Formula & Symmetry & Method & Remark & Excess enthalpy over a mechanical mixture of P4/mmm Al2PAs and P4/mmm Ga2PAs [meV per atom] \\
\hline
AlGaPAs & I-4m2 & WC & doubtful: it includes the strain energy of another functional's geometry & 9.778 \\